- BiCuO$_{2}$ (P2$_{1}$/m): DFT-HSE06 heat of formation -0.87 eV per atom
- W$_{2}$As$_{3}$TeSe$_{3}$ (P312): r2SCAN+rVV10 heat of formation -0.26 eV per atom
- Cs$_{4}$TaV$_{2}$PN$_{8}$ (I$\bar{4}$2d): r2SCAN+rVV10 heat of formation -1.00 eV per atom
- Ta$_{3}$Ru$_{5}$ (Pbam): DFT-r2SCAN heat of formation -0.40 eV per atom
- Ca$_{3}$UO$_{4}$(CO$_{3}$)$_{2}$ (P2$_{1}$/c): DFT-HSE06 heat of formation -2.71 eV per atom
- LiNb2O5 (Cmcm): DFT-r2SCAN heat of formation -2.75 eV per atom
- Sr$_{9}$Pb$_{3}$Ir$_{8}$O$_{36}$ (R3): DFT-r2SCAN heat of formation -1.62 eV per atom
- Hf$_{3}$Sn$_{2}$N$_{2}$ (P$\bar{3}$m1): DFT-r2SCAN heat of formation -1.10 eV per atom
- NaSr$_{3}$O$_{3}$F (I$\bar{4}$3m): DFT-PBEsol heat of formation -2.73 eV per atom
- In$_{13}$Ga$_{14}$Sn$_{2}$P$_{27}$ (P1), non-spin-polarized: r2SCANh heat of formation -0.40 eV per atom
- BiIn$_{4}$Te$_{3}$ (R$\bar{3}$m): r2SCAN+rVV10 heat of formation -0.30 eV per atom
- YMgSiO$_{4}$F (C2/c): r2SCAN+rVV10 heat of formation -3.57 eV per atom